Calculated properties

Hf2Ti6MnB18 in R-3m, double counting: fixed, bands: r2scan, kelvin: 600 by r2SCAN+DMFT at 600 K with a fixed double counting → magnetic ions' share of the states at the poorer edge of the gap by DMFT, taken as 0 if there is no gap or a wide band sets it 0.00 %
tetragonal Co3Si in I4/mcm by PBEsol+DMFT at 600 K with a fixed double counting → magnetic ions' share of the states at the poorer edge of the gap by DMFT, taken as 0 if there is no gap or a wide band sets it 0.00 %
BaNiN in Pnma, double counting: following, bands: r2scan, kelvin: 600 by r2SCAN+DMFT at 600 K → magnetic ions' share of the states at the poorer edge of the gap by DMFT, taken as 0 if there is no gap or a wide band sets it 0.00 %
monoclinic Mg3V2O5 in C2/m, double counting: following, kelvin: 600 by r2SCAN+DMFT at 600 K → magnetic ions' share of the states at the poorer edge of the gap by DMFT, taken as 0 if there is no gap or a wide band sets it 91 %